Computed values

cyclic surface species [C(C(C)(CH2))CHCC(C)CHCH] on Ru(10-11)
functional: rev-vdW-DF2
shortest bond from adsorbate C to surface Ru: 1.94 Å
longest C-C bond length within the adsorbate: 1.50 Å